Simulation summary

Q: What does DFT-PBE give for ZnNiMn3O8 (#8)?
A: The mass per unit volume is 5.18 g/cm^3, the formation energy ΔE_cp relative to the most competing phases is 17 meV per atom and the cohesive energy of the solid is 4.78 eV/atom.

Task: estimate the r2SCAN+rVV10 result for LiAl(OH)4 (#6).
Answer: mass per unit volume 2.41 g/cm^3, formation energy ΔE_cp relative to the most competing phases 51 meV per atom and cohesive energy of the solid 4.42 eV/atom

Q: What does DFT-PBE give for KTaB2O6 (#31)?
A: The mass per unit volume is 3.97 g/cm^3 and the cohesive energy of the solid is 6.60 eV/atom.

Task: estimate the DFT-PBE result for Sm2ScN3 (#164).
Answer: mass per unit volume 7.32 g/cm^3 and density of states at the Fermi level 0.03 per eV per atom

Q: What does DFT-r2SCAN give for K2LiYF6 (Fm-3m)?
A: The mass per unit volume is 3.25 g/cm^3 and the cohesive energy of the solid is 4.86 eV/atom.

Task: estimate the DFT-r2SCAN result for MgBeVN3 (Cc).
Answer: mass per unit volume 3.39 g/cm^3 and cohesive energy of the solid 5.15 eV/atom

Task: estimate the r2SCAN+rVV10 result for AcRhTe (#198).
Answer: mass per unit volume 9.17 g/cm^3 and cohesive energy of the solid 5.21 eV/atom

In the lab, Ga2O3 (R-3c) shows a density of 6.44 g/cm³ (α, X-ray density). In the lab, Ga2O3 (C2/m) shows a cohesive energy of 4.94 eV per atom (heats of formation).
Task: estimate the DFT-r2SCAN result for corundum-type gallium(III) oxide.
Answer: mass per unit volume 6.46 g/cm^3 and cohesive energy of the solid 4.91 eV/atom

Task: estimate the DFT-r2SCAN result for NdCuSb2 (#129).
Answer: mass per unit volume 7.77 g/cm^3, formation energy ΔE_cp relative to the most competing phases -6 meV per atom and density of states at the Fermi level 0.29 per eV per atom

Q: What does r2SCAN+rVV10 give for NbTeI3 (#13)?
A: The mass per unit volume is 5.59 g/cm^3, the formation energy ΔE_cp relative to the most competing phases is -17 meV per atom and the cohesive energy of the solid is 3.28 eV/atom.

Q: What does r2SCAN+rVV10 give for ZrH2Si2O5 (#5)?
A: The mass per unit volume is 2.43 g/cm^3, the formation energy ΔE_cp relative to the most competing phases is 209 meV per atom and the cohesive energy of the solid is 5.79 eV/atom.

Task: estimate the optB86b-vdW result for Th2ONTe2 (#71).
Answer: mass per unit volume 8.95 g/cm^3 and density of states at the Fermi level 0.09 per eV per atom